Simulation summary

r2SCAN+D3(BJ)-ATM predicts that N-niobium pentoxide (biaxially strained by -3.6% in the (001) plane) (remark: doubtful: the cell isn't fully relaxed) has an electron effective mass of 0.87 m_e. Experimentally, unstrained Nb2O5 (phase not stated) has an electron mass of 3 m_e (density-of-states).